With DFT-HSE06, we obtain for Mg3Ir4Si in I4/mmm a mean atomic volume of 13.9 Å³ per atom.
Calculations on Ga5InAl2As7Sb in Pm with MACE-MPA-0 (machine-learned potential) yield a formation energy per atom of -0.31 eV per atom.